When Li₄Pt₅O₁₂ (#10) is calculated with DD-r²SCANH with spin-orbit coupling, the calculated band gap is 3.21 eV.

We ran LAK on LiSrP (#194) and found that its cell volume per atom is 22.4 Å^3/atom.

When BaHgSn (#194) is calculated with DFT (PBE), the volumetric mass density is 7.24 g cm⁻³, the energy above the lowest-energy combination of other phases is -32 meV atom⁻¹, the E_coh is 2.34 eV atom⁻¹ and the DOS(EF) is 0.11 per eV per atom.

We ran HSE06 hybrid DFT on CsBiF₄ (#194) and found that its cell volume per atom is 20.1 Å^3/atom.